film of crystalline Nb3Be on amorphous hafnium oxide, interfacial oxygen 7 nm⁻²; r²SCAN (remark: a learned potential made the glass; this method failed its lab check); WF_eff 3.817 eV